Computed values

In₅As₂Sb₃(112̄0) surface (R3m) (9.0-Å-thick slab) was studied in DFT (r2SCAN), where its calculated E_gap equals 1.04 eV. In experiments on bulk InAs0.4Sb0.6 (alloy, F-43m), the optical gap is 0.1 eV (298 K, approximate composition of gap minimum; may be raised by Moss-Burstein shift, optical absorption).
pyrite copper disulphide(0 0 1) surface (11.5-Å-thick slab) was studied in DFT-LDA, where its DOS near EF (about ±0.2 eV) equals 0.430 states/eV per atom.